Task: estimate the HSE06 hybrid DFT result for an interstitial N2 molecule in amorphous InGaZnO4 (cooled at 3 K/ps) (remark: a learned potential made the glass; not checked against measurements; a lower hop is often missed; one hop doesn't show how mobile it is).
Answer: standard deviation over sites beside voids of the lowest single-hop barrier (charge 0, N2 moves to another place) 0.69 eV

Q: What does DD-PBE0 give for interstitial O2 in amorphous In-Ga-O (In:Ga = 1:5) (remark: a learned potential made the glass; not checked against measurements; only 4 of 8 sites gave a value; it may sooner change its charge at most sites; a lower hop is often missed; one hop doesn't show how mobile it is; the sites that gave a value needn't be typical)?
A: The standard deviation over sites beside voids of the lowest single-hop barrier (charge 0, O2 moves to another place) is 0.79 eV.